Nb2MnSi2 (space group P4/mbm), (100) surface, 9.5 Å film
functional: HSE06
remark: not the ground state; doubtful
net moment: 0.63 μB per atom

monoclinic Mn2Co4AlSn (space group C2/m, No. 12)
functional: PBEsol
net moment: 1.13 μB per atom